Calculated properties

- Si: the Si(001) surface with 4 Cl and 2 Si added, structure 624bbf: PBEsol net change in energy since the start -0.78 eV